Computed values

monoclinic NaTl3U2Te6 (No. 12) was studied in r2SCAN+rVV10, where its saturation magnetisation μ_0M_s equals 0.11 T and its spin polarization ratio at the Fermi level equals 99 %.

tetragonal Zr4FeRh (No. 97) was studied in r2SCAN meta-GGA, where its saturation magnetisation μ_0M_s equals 0.22 T and its spin polarization ratio at the Fermi level equals -3 %.

Within r2SCAN meta-GGA, triclinic PbCu4(AsO4)3 (No. 2) is found to have a saturation magnetisation μ_0M_s of 0.094 T and a spin polarization ratio at the Fermi level of -100 %.

cubic LiCo5Se8 (No. 216) was studied in r2SCAN meta-GGA, where its saturation magnetisation μ_0M_s equals 0.093 T and its spin polarization ratio at the Fermi level equals 75 %.

NaZn(CO3)2 (R-3) was studied in r2SCAN meta-GGA, where its saturation magnetisation μ_0M_s equals 0.11 T and its spin polarization ratio at the Fermi level equals -100 %.

Sc12Cu5Bi (Immm) was studied in r2SCAN meta-GGA, where its saturation magnetisation μ_0M_s equals 0.038 T and its spin polarization ratio at the Fermi level equals -5 %.

Ni2F5 (C2/m) was studied in r2SCAN+U, where its saturation magnetisation μ_0M_s equals 0.44 T and its spin polarization ratio at the Fermi level equals 100 %.

hexagonal Ti5AgSn3 (No. 193) was studied in r2SCAN meta-GGA, where its saturation magnetisation μ_0M_s equals 0.15 T and its spin polarization ratio at the Fermi level equals 2 %.

Within r2SCAN meta-GGA, orthorhombic AgCuPdO4 (No. 74) is found to have a saturation magnetisation μ_0M_s of 0.007 T and a spin polarization ratio at the Fermi level of 60 %.

La2NiPt4Sn3 (P-4m2) was studied in r2SCAN meta-GGA, where its saturation magnetisation μ_0M_s equals 0.013 T and its spin polarization ratio at the Fermi level equals -15 %.

monoclinic NpH3F9 (No. 9) was studied in r2SCAN+rVV10, where its saturation magnetisation μ_0M_s equals 0.064 T.

monoclinic KCuCrSe2S (No. 11) was studied in r2SCAN meta-GGA, where its saturation magnetisation μ_0M_s equals 0.21 T and its spin polarization ratio at the Fermi level equals 21 %.

FeNi6Al (P4/mmm) was studied in r2SCAN meta-GGA, where its saturation magnetisation μ_0M_s equals 0.85 T and its spin polarization ratio at the Fermi level equals -48 %.

Within r2SCAN meta-GGA, MnCuAu2 (Pmmn) is found to have a saturation magnetisation μ_0M_s of 0.82 T and a spin polarization ratio at the Fermi level of -23 %.

monoclinic K5WO6 (No. 12) was studied in r2SCAN meta-GGA, where its saturation magnetisation μ_0M_s equals 0.057 T and its spin polarization ratio at the Fermi level equals -100 %.

rhombohedral Cs2LiTi3F12 (No. 166) was studied in r2SCAN+U, where its saturation magnetisation μ_0M_s equals 0.12 T.